Calculations on a neutral Ga vacancy defect (next to 2 Ga and 6 Mn) in Mn₆Ga₅ [P6₃/mmc, No. 194] (44-site supercell, μ_Ga at the Ga-rich limit) with PBEsol yield an E_form of 1.2 eV.
Calculations on a neutral Sn vacancy defect in AgCuNiSn [P2₁/m, No. 11] (32-site supercell, all Δμ = 0 relative to the elemental phases) with optPBE-vdW (remark: doubtful: it includes the strain energy of another functional's geometry) yield an E_form of 0.3 eV.
Calculations on neutral antisite Al on the Ga sublattice (site 3 of 4) in Ga₄Al₄P₇As [R3m, No. 160] (48-site supercell, all Δμ = 0 relative to the elemental phases) with r2SCAN yield an E_form of -0.4 eV.
Calculations on a neutral Al vacancy defect in Sc₆Al₂CN [Fm3̄m, No. 225] (40-site supercell, all Δμ = 0 relative to the elemental phases) with r2SCAN yield an E_form of 4.2 eV.
Calculations on neutral antisite Ga on the In sublattice (site 2 of 2) in In₃GaN₄ [R3̄m, No. 166] (32-site supercell, all Δμ = 0 relative to the elemental phases) with LDA (remark: doubtful: it includes the strain energy of another functional's geometry) yield an E_form of -0.2 eV.
With PET-MAD-S 1.6 (machine-learned potential), we obtain for neutral antisite Cu on the Ge sublattice in YCu₆Ge₂ [P4/mmm, No. 123] (36-site supercell, all Δμ = 0 relative to the elemental phases) an E_form of 0.6 eV.
Calculations on a neutral Te vacancy defect in KBiSTe [R3m, No. 160] (28-site supercell, all Δμ = 0 relative to the elemental phases) with HSE06 (remark: doubtful: it includes the strain energy of another functional's geometry) yield an E_form of 1.8 eV.
With HSE06, we obtain for a neutral Ba vacancy defect (next to 4 Cu and 8 Ge) in Ba₂CuGe₃ [Fmmm, No. 69] (24-site supercell, all Δμ = 0 relative to the elemental phases) (remark: doubtful: it includes the strain energy of another functional's geometry) an E_form of 3.2 eV.
With optPBE-vdW, we obtain for a neutral Sr vacancy defect (9-fold site) in Sr₃Cu₂Ge₃ [Cmcm, No. 63] (32-site supercell, all Δμ = 0 relative to the elemental phases) (remark: doubtful: it includes the strain energy of another functional's geometry) an E_form of 2.6 eV.
With HSE06, we obtain for a neutral O interstitial defect in Sc₂GeTe [R3̄m, No. 166] (28-site supercell, all Δμ = 0 relative to the elemental phases) (remark: doubtful: it includes the strain energy of another functional's geometry) an E_form of -2.7 eV.
With SevenNet-0 (machine-learned potential), we obtain for a neutral N interstitial defect in MnIr₈ [I4/mmm, No. 139] (27-site supercell, μ_Mn at the Mn-rich limit) an E_form of 1.4 eV.
Calculations on a neutral Cl interstitial in β-technetium trichloride (32-site supercell, μ_Cl at the Cl-rich limit) with vdW-DF-cx (remark: doubtful: it includes the strain energy of another functional's geometry) yield an E_form of 1.3 eV.
Calculations on a neutral S vacancy (site 5 of 7) in TaSn3S7Se [P3m1] (36-atom cell, from the pure elements) with r2SCAN+D3(BJ) yield an E_form of 2.0 eV.
With AM05, we obtain for a neutral N vacancy defect (next to 4 In and 2 Sc) in YSc₃In₂N₆ [P2/m, No. 10] (24-site supercell, all Δμ = 0 relative to the elemental phases) (remark: doubtful: it includes the strain energy of another functional's geometry) an E_form of 1.9 eV.
With r2SCAN, we obtain for a neutral Bi vacancy defect in Sc₆RuBi₂ [P6̄2m, No. 189] (27-site supercell, all Δμ = 0 relative to the elemental phases) an E_form of 3.4 eV.
Calculations on neutral antisite In on the Te sublattice (next to 1 Ga and 5 In) in In₅Ga₃Te₈ [I4/mmm, No. 139] (32-site supercell, all Δμ = 0 relative to the elemental phases) with PET-OMat-S (machine-learned potential) yield an E_form of 0.9 eV.